GGA-PBEsol gives a neutral La vacancy (14-fold site) in Mg3La4 (space group P2/m) (28-atom cell) a largest shift of a host atom of 1.431 Å.
GGA-PBEsol gives a neutral O-site vacancy (VO) in ceria (ceric oxide) (space group Fm-3m) (oxygen-rich, 48 atoms/cell) a formation energy of 3.6 eV.
optPBE-vdW gives a Mg4Zn3(0001) slab (space group P63/m) (film thickness 4.6 Å) (remark: doubtful) a work function of 4.0 eV.
rVV10 predicts that a Sb atom occupying a Ge lattice site (SbGe) (site 2 of 3) in Ge5Te6 (space group C2/m) (1/15 substitution) has a substitution energy of -0.2 eV.
GGA-PBEsol gives a neutral Ge antisite on the Te site (GeTe) in PdGeTe (space group P213) (24-atom supercell) a density of states within about 0.4 eV of the Fermi level of 0.367 states/eV per atom.
r2SCAN meta-GGA gives a Si atom occupying an As lattice site (SiAs) (site 1 of 2) in Al8P3As2Sb3 (space group Cm) (1/4 substitution) a lattice constant a of 27.07 Å, a lattice constant b of 4.043 Å, a lattice constant c of 7.115 Å, a mean distance from the doped site to its 4 nearest neighbours of 2.423 Å and a change in volume per atom of -0.069 %.
r2SCAN meta-GGA predicts that a Ca2Ag(1 1 0) slab (space group Pnma) (film thickness 7.1 Å) has a work function of 3.0 eV.
r2SCAN meta-GGA predicts that a Ni2Ge3O8(1 0 0) slab (space group C2/m) (film thickness 4.7 Å) has a net magnetic moment of 0.3 μB per atom.